YGaAl3N5 (Imm2, orthorhombic), +0.5% (100) biaxial strain by r2SCAN → E_strain 0.724 meV/atom, average in-plane normal stress (+ tensile, − compressive) 1.934 GPa
InAl2PAs2 (I-4m2, tetragonal), ε_[110] = -2%, uniaxial by TM → E_strain 1.892 meV/atom, σ (uniaxial, tension positive) -1.246 GPa
Rb2PdF3Cl (Amm2, orthorhombic), sheared by +2.25% between the [001] and [010] axes by SevenNet-l3i5 (machine-learned potential) → E_strain 0.452 meV/atom, stress in shear 0.262 GPa
anatase-type TaNO, (001) biaxial strain, ε∥ = -4.5%, ε⊥ = 0 by optB88-vdW → E_strain 108.8 meV/atom, average in-plane normal stress (+ tensile, − compressive) -31.48 GPa
HgMg3Se3Te (P3m1, trigonal), (11-20) biaxial strain, ε∥ = +2.4%, ε⊥ = 0 by PBEsol+D3 → E_strain 10.46 meV/atom, average in-plane normal stress (+ tensile, − compressive) 2.325 GPa
NiAuSn (I4/mmm, tetragonal), ε_[100] = -1.5%, uniaxial by SevenNet-0 (machine-learned potential) → E_strain 1.036 meV/atom, σ (uniaxial, tension positive) -1.257 GPa
KLa2NbO6 (C2/m), +3% biaxial strain in the (010) plane, other dimensions held by PBEsol → E_strain 17.38 meV/atom, average in-plane normal stress (+ tensile, − compressive) 5.347 GPa
LuCoH6 (R-3m), +1.5% biaxial strain in the (0001) plane by PET-OMAD-S+D3(BJ) (machine-learned potential) → E_strain 3.105 meV/atom, average in-plane normal stress (+ tensile, − compressive) 4.297 GPa
Ba2LaNbO6 (C2/m), +2% uniaxial strain along [100], other dimensions held by PBEsol → E_strain 4.012 meV/atom, σ (uniaxial, tension positive) 3.963 GPa
Sn2Ge2SSe3 (R3m), -1.5% uniaxial strain along [11-20] by r2SCAN → E_strain 0.813 meV/atom, σ (uniaxial, tension positive) -0.652 GPa
Cs2PdH4 (P42/mnm, tetragonal), uniaxial [001] strain of +3.6%, laterally clamped by r2SCAN → E_strain 1.647 meV/atom, σ (uniaxial, tension positive) 0.588 GPa
HfNi5 (Cmmm, orthorhombic), +1.5% (100) biaxial strain by r2SCAN → E_strain 3.950 meV/atom, average in-plane normal stress (+ tensile, − compressive) 3.253 GPa